First-principles data

## hexagonal yttrium cobalt boride YCo3B2 in P6/mmm
r²SCAN results
remark: The state that began with all its spins parallel has moments of quite other sizes, and lies 16 meV per spin above this order in r2SCAN, which is far less than in the model. So its spins don't follow the model, and none of these values can be relied on
θCW: 37 K